DFT results

CdGeN2 (P3m1), +3% biaxial strain in the (10-10) plane; MACE-MPA-0 (machine-learned potential); volume 14.4 Å³/atom